First-principles data

When Ca4MgGa2 (R-3m) is calculated with r²SCAN, the shortest Ca–Ga bond length is 3.10 Å and the shortest Ca–Mg bond length is 3.26 Å.

When In8 Mg1 (I4/mmm) is calculated with r²SCAN, the distance between nearest indium atoms is 3.25 Å and the shortest Mg–In bond length is 3.27 Å.

We ran r²SCAN on Ga2 Na2 S6 Si1 (Fdd2) and found that its shortest Si–S bond length is 2.12 Å, its shortest Ga–S bond length is 2.25 Å and its shortest Na–S bond length is 2.81 Å.

We ran r2SCAN+rVV10 on Mn1 Pd2 Te3 (P21/m) and found that its shortest Pd–Te bond length is 2.62 Å and its shortest Mn–Pd bond length is 2.82 Å.

We ran r²SCAN on La1 Si1 Sn1 (Cmcm) and found that its distance between nearest silicon atoms is 2.41 Å, its distance between nearest tin atoms is 3.00 Å and its shortest La–Si bond length is 3.16 Å.

When ordered PuBr0.5Cl1.5 (C2/m) is calculated with r2SCAN+U, the shortest Pu–Cl bond length is 2.87 Å and the shortest Pu–Br bond length is 3.05 Å.

We ran r2SCAN+U on Ba1 Nb1 O6 Sr1 W1 (F-43m) and found that its shortest Nb–O bond length is 1.99 Å, its shortest W–O bond length is 2.09 Å, its shortest Ba–O bond length is 2.88 Å and its shortest Sr–O bond length is 2.88 Å.

We ran r2SCAN+U+rVV10 on MnCrCl6 (C2) and found that its shortest Mn–Cl bond length is 2.29 Å and its shortest Cr–Cl bond length is 2.32 Å.

We ran r²SCAN on CaNiPd (Imma) and found that its distance between nearest nickel atoms is 2.53 Å, its shortest Ni–Pd bond length is 2.61 Å and its shortest Ca–Ni bond length is 3.00 Å.

When HoSeF (Pnma) is calculated with r²SCAN, the shortest Ho–F bond length is 2.25 Å and the shortest Ho–Se bond length is 2.81 Å.

We ran r²SCAN on Ga1 Pt2 Si2 (P63/mmc) and found that its shortest Pt–Si bond length is 2.42 Å and its shortest Pt–Ga bond length is 2.67 Å.

We ran r²SCAN on K3 Np1 O6 Rb2 (C2/m) and found that its shortest Np–O bond length is 2.02 Å, its shortest K–O bond length is 2.65 Å and its shortest Rb–O bond length is 2.82 Å.